Calculated properties

We ran PET-MAD-S 1.6 (machine-learned potential) on AlCu in R-3m and found that its formation enthalpy is -0.11 eV atom⁻¹. In the lab, AlCu (C2/m) shows a formation enthalpy of -9.5 kcal/mol, or -0.206 eV/atom (298 K).